Calculated properties

Ga2 I1 Sr2 in P6_3/mmc, no. 194 | PBEsol | electrical resistivity of a square nanowire 8 nm wide at 300 K: 91.8 μΩ cm
Ca1 Cl6 Ge1 K2 in Fm-3m, no. 225 | HSE06 | computed minimum vertical gap between the valence and conduction bands: 4.67 eV
rock-salt tin antimonide | r²SCAN+rVV10 | theoretical density: 7.02 g/cm3 | energy above the convex hull of competing phases: 6 meV atom⁻¹ | crystal binding energy relative to isolated atoms: 3.14 eV per atom | electronic density of states at the Fermi level N(EF): 0.37 per eV per atom; vs observed: density = 6.94 g/cm³ (B1)
indium(II) selenide (InSe) in I4/mcm, no. 140 | r2SCAN | V/N: 28.3 A^3/atom
RbPd2PbBi in Cmcm, no spin | r2SCAN | V/N: 28.5 A^3/atom
LiNiBeSi in F-43m | PBEsol | electrical resistivity of a square nanowire 8 nm wide at 300 K: 16.2 μΩ cm
platinic iodide (PtI4) in Cmmm, no. 65 | rev-vdW-DF2 | theoretical density: 7.01 g/cm3 | energy above the convex hull of competing phases: 39 meV atom⁻¹ | electronic density of states at the Fermi level N(EF): 0.44 per eV per atom; vs observed: PtI4 (I41/a): density = 6.064 g/cm³
Cl6 Th1 Tl2 in R-3, no. 148 | r²SCAN+rVV10 | ω_max(Γ) without LO-TO splitting: 305 cm-1 | frequency of the most intense Raman mode in the 120–400 cm⁻¹ range: 122 cm-1 | Raman efficiency of the most intense line between 120 and 400 cm⁻¹: 258.1 10⁻⁹ per cm and steradian | combined scattering efficiency of all Raman peaks from 120 to 400 cm⁻¹ (longitudinal optical phonons omitted): 419.6 10⁻⁹ per cm and steradian | Raman area ratio A_peak/A_total (strongest peak within 120–400 cm⁻¹ over full spectrum): 30 %
Ba2 Na1 Pt1 in R-3m, no. 166 | r2SCAN | theoretical density: 4.42 g/cm3 | energy above the convex hull of competing phases: 32 meV atom⁻¹ | crystal binding energy relative to isolated atoms: 3.22 eV per atom | electronic density of states at the Fermi level N(EF): 0.60 per eV per atom
Na3 S3 Sn1 in C2/m, no. 12 | r²SCAN+rVV10 | total magnetic moment per atom: 0.00 μB per atom
ScCuSn in F-43m | r2SCAN | shear elastic modulus: 62 GPa | modulus of elasticity in tension: 152 GPa
Ga1 In1 Te2 in R3m, no. 160 | HSE06+D3 | formation energy per atom: -0.36 eV per atom
Ta2P in Pnnm | r2SCAN | computed electronic band gap: 0.00 eV
SrLaNi4P4 in Cmmm | PBEsol, Reuss's bound at 300 K | BR (300 K, PBEsol): 100.9 GPa
GaSe in C2/m | r²SCAN+rVV10 | theoretical density: 4.94 g/cm3 | energy above the convex hull of competing phases: 78 meV atom⁻¹ | crystal binding energy relative to isolated atoms: 3.47 eV per atom; vs observed: GaSe (hexagonal, layered): density = 5.03 g/cm³
Hf1 N3 Y2 in Immm, no. 71 | linear response in PBEsol | electron-phonon mass enhancement parameter λ: 0.37